Simulation summary

electron-impact fragmentation of GeO(OH) gas into the positive ion GeO⁺ and the negative ion OH⁻; CCSD(T)//ωB97X-D3(BJ) (remark: not checked against measurements); thermochemical threshold energy at 0 K 10.82 eV
gas-phase electron–TaOCl3 collision process yielding the TaOCl2⁺ fragment ion, a neutral Cl atom and 2 free electrons; CCSD(T)//ωB97X-D3(BJ) (remark: not checked against measurements); thermochemical threshold energy at 0 K 13.51 eV
the gas-phase dissociative ionization e⁻ + ZnCl(OSiH3) → Zn(OSiH3)⁺ + Cl + 2 e⁻; r²SCAN-D4//ωB97X-D3(BJ) (remark: not checked against measurements); thermochemical threshold energy at 0 K 13.30 eV
gas-phase dissociative ionization e⁻ + MoO2(Me-amd) → MoO2 + Me-amd⁺ (rearranged) + 2 e⁻, Me-amd: N,N'-dimethylacetamidinato; PBE0-D3(BJ)//ωB97X-D3(BJ) (remark: not checked against measurements); thermochemical threshold energy at 0 K 13.22 eV
gas-phase dissociative ionization e⁻ + In(CH2tBu)Cl2 → In(CH2tBu)Cl⁺ + Cl + 2 e⁻; ωB97M-V//ωB97X-D3(BJ) (remark: not checked against measurements); thermochemical threshold energy at 0 K 10.52 eV
gas-phase dissociative electron attachment e⁻ + Si(NH2)(OMe)2 → Si(OMe)2 + NH2⁻; B2GP-PLYP-D3(BJ)//ωB97X-D3(BJ) (remark: not checked against measurements); thermochemical threshold energy at 0 K 1.80 eV
gas-phase dissociative electron attachment e⁻ + RuCp → Ru⁻ + Cp; r²SCAN-D4//ωB97X-D3(BJ) (remark: not checked against measurements; an atom's spin-orbit lowering may be too small); thermochemical threshold energy at 0 K 2.28 eV
the gas-phase dissociative ionization e⁻ + FeOBr2 → FeOBr + Br⁺ + 2 e⁻; ωB97M-V//ωB97X-D3(BJ) (remark: not checked against measurements; the double hybrid and the other functionals disagree); thermochemical threshold energy at 0 K 13.24 eV
gas-phase dissociative electron attachment e⁻ + Hhfac → CF3C(OH)CC(O)CF3⁻ + H, parent molecule: hexafluoroacetylacetone (enol); r²SCAN-D4//ωB97X-D3(BJ) (remark: not checked against measurements); thermochemical threshold energy at 0 K 1.71 eV
the gas-phase ion-pair formation e⁻ + ZnEt(NMe2) → Zn(NMe2)⁻ + C2H5⁺ + e⁻; ωB97M-V//ωB97X-D3(BJ) (remark: not checked against measurements); thermochemical threshold energy at 0 K 9.56 eV
gas-phase DEA reaction IrO2I + e⁻ → IrO2 + I⁻; ωB97M-V//ωB97X-D3(BJ) (remark: not checked against measurements); thermochemical threshold energy at 0 K -0.58 eV
the gas-phase dissociative ionization e⁻ + Sn(iPr)(NMe2) → Sn(iPr) + NMe2⁺ + 2 e⁻; r²SCAN-D4//ωB97X-D3(BJ) (remark: not checked against measurements; a ground state's spin is unsure; the ion is taken intact, though it has a lower isomer); thermochemical threshold energy at 0 K 11.19 eV
gas-phase dissociative electron attachment e⁻ + SnH2(iPr) → SnH2⁻ + iPr; CCSD(T)//ωB97X-D3(BJ) (remark: not checked against measurements); thermochemical threshold energy at 0 K 0.26 eV
gas-phase dissociative ionization e⁻ + Rh(MeCp)(cod) → Rh(cod)⁺ + MeCp + 2 e⁻, cod: 1,5-cyclooctadiene; r²SCAN-D4//ωB97X-D3(BJ) (remark: not checked against measurements); thermochemical threshold energy at 0 K 9.75 eV
the gas-phase dissociative ionization e⁻ + CoHF2 → CoHF + F⁺ + 2 e⁻; CCSD(T)//ωB97X-D3(BJ) (remark: not checked against measurements; spin-contaminated); thermochemical threshold energy at 0 K 21.11 eV
gas-phase dissociative electron attachment e⁻ + TiCl3(OEt) → TiCl2(OEt) + Cl⁻; r²SCAN-D4//ωB97X-D3(BJ) (remark: not checked against measurements); thermochemical threshold energy at 0 K 0.73 eV
the gas-phase dissociative ionization e⁻ + SiFCl2Br → SiFCl2 + Br⁺ + 2 e⁻; PBE0-D3(BJ)//ωB97X-D3(BJ) (remark: not checked against measurements); thermochemical threshold energy at 0 K 15.70 eV
FeI⁻ + CO channel of dissociative attachment to FeI(CO) in the gas phase; PBE0-D3(BJ)//ωB97X-D3(BJ) (remark: not checked against measurements); thermochemical threshold energy at 0 K 0.15 eV
polar dissociation of an isolated LuF2 molecule to LuF⁺ and F⁻ by electron impact; PBE0-D3(BJ)//ωB97X-D3(BJ) (remark: not checked against measurements); thermochemical threshold energy at 0 K 9.62 eV
gas-phase electron–OsO4 collision process yielding the OsO3⁺ fragment ion, a neutral O atom and 2 free electrons; r²SCAN-D4//ωB97X-D3(BJ) (remark: not checked against measurements); thermochemical threshold energy at 0 K 15.99 eV
the gas-phase dissociative electron attachment e⁻ + OsOCl2 → OsOCl⁻ + Cl; ωB97M-V//ωB97X-D3(BJ) (remark: not checked against measurements; spin-contaminated); thermochemical threshold energy at 0 K 1.43 eV
dissociative electron ionisation of an isolated WH6 molecule giving neutral WH5, H⁺ and 2 outgoing electrons; B2GP-PLYP-D3(BJ)//ωB97X-D3(BJ) (remark: not checked against measurements); thermochemical threshold energy at 0 K 16.27 eV
gas-phase dissociative electron attachment e⁻ + CuCp(NMe3) → Cu(NMe3)⁻ (as loosely held pieces) + Cp; PBE0-D3(BJ)//ωB97X-D3(BJ) (remark: not checked against measurements); thermochemical threshold energy at 0 K 2.43 eV
the gas-phase dissociative electron attachment e⁻ + ZnEt2 → ZnEt⁻ + C2H5; PBE0-D3(BJ)//ωB97X-D3(BJ) (remark: not checked against measurements); thermochemical threshold energy at 0 K 1.95 eV
dissociative electron attachment to gas-phase TiI producing Ti⁻ and I; ωB97M-V//ωB97X-D3(BJ) (remark: not checked against measurements; includes a large, rough spin-orbit shift); thermochemical threshold energy at 0 K 2.79 eV
gas-phase dissociative electron attachment e⁻ + nBuOH → nBu + OH⁻, parent molecule: 1-butanol; CCSD(T)//ωB97X-D3(BJ) (remark: not checked against measurements); thermochemical threshold energy at 0 K 2.19 eV
the gas-phase dissociative electron attachment e⁻ + BCl2Br → BCl2 + Br⁻; r²SCAN-D4//ωB97X-D3(BJ) (remark: not checked against measurements); thermochemical threshold energy at 0 K 0.84 eV
gas-phase electron–ScH3 collision process yielding the ScH2⁺ fragment ion, a neutral H atom and 2 free electrons; ωB97M-V//ωB97X-D3(BJ) (remark: not checked against measurements; a ground state's spin is unsure); thermochemical threshold energy at 0 K 9.68 eV
gas-phase reaction e + TiF(OH) → OH⁺ + TiF + 2e; B2GP-PLYP-D3(BJ)//ωB97X-D3(BJ) (remark: not checked against measurements); thermochemical threshold energy at 0 K 18.24 eV
the gas-phase ion-pair formation e⁻ + TaH2 → TaH⁺ + H⁻ + e⁻; ωB97M-V//ωB97X-D3(BJ) (remark: not checked against measurements; a ground state's spin is unsure); thermochemical threshold energy at 0 K 9.29 eV
the gas-phase dissociative ionization e⁻ + CH2Cl2 → CH2Cl⁺ + Cl + 2 e⁻; CCSD(T)//ωB97X-D3(BJ); thermochemical threshold energy at 0 K 12.02 eV
gas-phase dissociative ionization e⁻ + Rh(C5Me5)(CO)2 → Rh(C5Me5)(CO)⁺ + CO + 2 e⁻; ωB97M-V//ωB97X-D3(BJ) (remark: not checked against measurements); thermochemical threshold energy at 0 K 8.06 eV